Compound & Case & Method & Remark & Transition-state energy relative to the separated reactants [eV] \\
\hline
methyl-terminated amorphous SiO$_2$ with residual OH (2.8 Si-CH$_3$ and 1.4 OH per nm²), a model of SiOCH & reaction O-H* + butanal → O-(butanal·H)*, 1.45 nm² cell & ωB97M-V//r2SCAN+rVV10 with a CCSD(T) cluster correction & r2SCAN+rVV10 missed its lab check on barriers; one patch of a glass that a learned potential made; the slab may have a lower form & 1.04 \\